Q: What does SevenNet-0 (machine-learned potential) give for CsRbYInO4 (P2/m)?
A: The lowest zone-center optical phonon frequency (negative if imaginary) is 53.25 cm⁻¹.

Task: estimate the HSE06 result for Ag1 Br1 Cl3 In1 (P1).
Answer: computed minimum vertical band gap 3.823 eV

Q: What does PBEsol give for Cu2 Se2 Si1 Te2 Zn1 (Fmm2) (+1% uniaxial deformation along [001])?
A: The lowest zone-center optical phonon frequency (negative if imaginary) is 51.47 cm⁻¹.

Q: What does HSE12s give for Ti2Ag (I4/mmm) (-1.5% uniaxial strain along [001])?
A: The density of states N(E) averaged over approximately EF ± 0.2 eV is 0.371 states/eV per atom, the Fermi-surface average of vF is 5.199 10⁵ m/s, the energy relative to the unstrained structure is 0.668 meV per atom and the uniaxial stress (tension positive) is -0.729 GPa.

Q: What does MS2 give for Al4 As2 N1 P1 (P-42m) ((001) plane strained biaxially by +1%)?
A: The computed electronic band gap is 0.32 eV.

Task: estimate the PBEsol result for BaMgCu2P2 (P-3m1).
Answer: density of states N(E) averaged over approximately EF ± 0.2 eV 0.108 states/eV per atom

Task: estimate the MACE-MPA-0 (machine-learned potential) result for Bi2 Pd1 (I4/mmm).
Answer: lowest zone-center optical phonon frequency (negative if imaginary) 36.92 cm⁻¹

Q: What does r²SCAN+rVV10 give for Al2 Cu1 Ni1 (R3m)?
A: The density of states N(E) averaged over approximately EF ± 0.2 eV is 0.413 states/eV per atom and the Fermi-surface average of vF is 5.302 10⁵ m/s.

Task: estimate the HISS+SOC result for Al1 Hf1 Na1 O6 Pb1 (R3).
Answer: computed electronic band gap 4.51 eV

Task: estimate the HISS result for Au1 In4 Pd2 (C2/m).
Answer: density of states N(E) averaged over approximately EF ± 0.2 eV 0.332 states/eV per atom

Q: What does PBEsol give for Ag1 Pd5 Ta4 (Cmmm)?
A: The density of states N(E) averaged over approximately EF ± 0.2 eV is 0.616 states/eV per atom, the Voigt–Reuss–Hill shear modulus is 77.75 GPa, the Hill Young's modulus EH is 207.2 GPa, the Poisson's ratio (Voigt–Reuss–Hill average) is 0.333, the longitudinal sound velocity vl (polycrystalline) is 4.646 km/s and the polycrystalline shear wave velocity is 2.327 km/s.

Task: estimate the HSE06 result for Co3NiMn4 (Im-3m).
Answer: computed electronic band gap 0.00 eV

Task: estimate the r²SCAN+rVV10+SOC result for Mo3 Si4 (I4/mmm).
Answer: density of states N(E) averaged over approximately EF ± 0.2 eV 0.239 states/eV per atom

Q: What does PBEsol give for ordered In₀.₂₅Ga₀.₂₅Al₀.₅N (R-3m) (pressurized to 5 GPa)?
A: The lowest zone-center optical phonon frequency (negative if imaginary) is 110.4 cm⁻¹, the κl,avg (300 K) is 12.63 W/m-K, the basal-plane (⊥ c) lattice thermal conductivity at T = 300 K is 14.24 W/m-K, the lattice thermal conductivity parallel to c (300 K) is 9.407 W/m-K and the average lattice thermal conductivity of the isotopically pure crystal at 300 K is 12.68 W/m-K.

Task: estimate the LDA result for InGa3Sb4 (I-42m).
Answer: θD from elastic constants 244.8 K

Q: What does HSE06 give for Ge1 La2 Mg1 O6 (R-3) (pressurized to 15 GPa)?
A: The V/N is 10.8 Å^3/atom.